{"formula": "Si(100)(2×1)-F, one F atop each dimer atom", "case": "etch step F2(g) → F (on a further Si) + F (on its neighbour Ge and a further Si), with the surface's Ge-Si parted (the first reaction of F2 near the Si-Ge back bond of (*Ge)(*Si)SiF2; once the site has reacted with 1 F2; Ge in place of one of the site's Si neighbours), 1.18 nm² cell", "xc": "HSE06-D3(BJ)//r2SCAN+rVV10", "remark": "not checked against measurements", "adsorption energy before reaction (negative if bound) [eV]": -0.03, "ΔE from the separated reactants to the product [eV]": -5.41}
{"formula": "α-cristobalite SiO₂(101) with 4.9 F atoms per nm²", "case": "ligand transfer F* + BBr3 → Br* + BFBr2, which hands Br to a top Si atom (originally bonded to 3 O and 1 F), 1.63 nm² cell", "xc": "ωB97M-V//r2SCAN+rVV10", "remark": "not checked against measurements", "adsorption energy before reaction (negative if bound) [eV]": -0.40, "energy of the separated products relative to the separated reactants [eV]": -0.14, "reaction energy with products still adsorbed, relative to the separated reactants [eV]": -0.51, "E_des of the gaseous product [eV]": 0.37}